Task: estimate the r2SCAN result for Au12 Ga7 La2 in P-3, no. 147.
Answer: compression modulus 105 GPa

Task: estimate the r2SCANh, with r2SCAN's spin-orbit correction result for In7 O28 Sb1 Si8 in C2, no. 5 (wavelength: 345, thickness: 1000, diameter: 30, bias: 2, gap: own, bands: semilocal).
Answer: theoretical photodiode band gap 3.34 eV

Task: estimate the HSE06 result for Pb1 Se3 in P2_1/m, no. 11.
Answer: theoretical bandgap 0.22 eV

Task: estimate the r2SCAN result for a neutral vacant Ta site (Va_{Ta}) in Ag3 S4 Ta1 in P-43m, no. 215 (at the Ta-rich extreme).
Answer: formation enthalpy 6.25 eV

Q: What does HSE06 give for BiAlO3 in Pcca?
A: The theoretical E_g (direct) is 3.53 eV and the theoretical band gap with SOC is 3.24 eV.

Task: estimate the HSE06 result for Cu2 Hg1 Se1 Sn1 Te3 in Cm, no. 8.
Answer: theoretical E_g (direct) 0.35 eV and theoretical band gap with SOC 0.14 eV

Q: What does r2SCAN give for O13 Ti10(1 0 -1) in C2/m, no. 12?
A: The surface energy per unit area is 1.23 J m-2.

Task: estimate the HSE06 result for Er1 F5 Sr1 in C2/c, no. 15 (remark: 4f levels left out).
Answer: theoretical E_g (direct) 9.62 eV

Q: What does r2SCAN give for a neutral vacant Se site (Va_{Se}) in Se1 Ti3 in Cmcm, no. 63?
A: The neutral vacancy formation energy E_f for the highest-electronegativity element is 4.47 eV and the total magnetic moment difference (cell with one vacancy minus perfect cell) is 0.00 Bohr magnetons.

Q: What does r2SCAN give for the (112) surface of Sm2CoGa8 in P4/mmm (no spin)?
A: The surface energy per unit area is 1.04 J m-2.

Q: What does GW (G0W0@r2SCAN) give for aluminium arsenide (start: r²SCAN)?
A: The theoretical bandgap is 2.45 eV.
As measured, AlAs (F-43m) has a band gap of 2.23 eV (sphalerite, 298 K).

Task: estimate the HSE06 result for barium metaniobate in Pbam, no. 55.
Answer: minimum vertical separation between the two lowest conduction bands near the CBM (HSE06, up to 5 eV) 0.05 eV

Task: estimate the r2SCAN result for Ce1 Cu1 Ge2 in Cmcm, no. 63.
Answer: E_f -0.62 eV/atom

Q: What does r2SCAN give for Pd2 Sb1 Sr2(1 0 0) in C2/c, no. 15?
A: The work function is 2.37 eV.

Q: What does r2SCAN+rVV10 give for Ca6Pb5 in Immm?
A: The crystallographic density D_x is 6.15 g/cc, the energy relative to competing phases is 47 meV atom⁻¹, the crystal binding energy relative to isolated atoms is 3.25 eV/atom and the total DOS at the Fermi energy is 0.42 per eV per atom.

Task: estimate the r2SCAN result for Tm2Rh3Ge5 in C2/c.
Answer: V/N 17.4 Å3/atom

Q: What does r2SCAN give for Ba3 Ir1 O5 in P4/mmm, no. 123?
A: The E_f is -2.27 eV/atom.

Q: What does r2SCAN give for Hg1 Mg1 S4 Zn2(1 1 0) in I-42m, no. 121 (remark: on (110), next to Hg and S)?
A: The H2 dissociation barrier starting from the gas-phase molecule at the r2SCAN level is 1.03 eV, the H2 dissociation barrier relative to the adsorbed molecule at the r2SCAN level is 1.10 eV, the H2 dissociation TS energy (r2SCAN) is 1.03 eV and the r2SCAN energy of H2 fragments coadsorbed on neighboring sites is 0.25 eV.

Q: What does r2SCAN give for scheelite-type calcium wolframate?
A: The electronic part of the relative permittivity at the r²SCAN level is 3.53.
Experimentally, it has an electronic permittivity of 3.4 (in the basal plane).

Q: What does HSE06 give for La12Ga20O47Te in P1?
A: The theoretical E_g (direct) is 3.16 eV, the theoretical band gap with SOC is 3.10 eV, the crystallographic density D_x is 6.25 g/cc and the energy relative to competing phases is 51 meV atom⁻¹.

Task: estimate the r2SCAN result for TaNi in Cmcm.
Answer: theoretical bandgap 0.00 eV

Q: What does r2SCANh give for Mo7 O48 Sc16 Se1 in Fmmm, no. 69?
A: The theoretical band gap with SOC is 2.92 eV, the crystallographic density D_x is 4.49 g/cc and the energy relative to competing phases is 64 meV atom⁻¹.

Q: What does r2SCAN give for nickel orthovanadate(1 1 0) in Cmce, no. 64?
A: The surface energy per unit area is 1.07 J m-2.

Task: estimate the r2SCAN result for a neutral vacant S site (Va_{S}) in defect chalcopyrite zinc gallium sulfide in I-4, no. 82.
Answer: total magnetic moment difference (cell with one vacancy minus perfect cell) 0.00 Bohr magnetons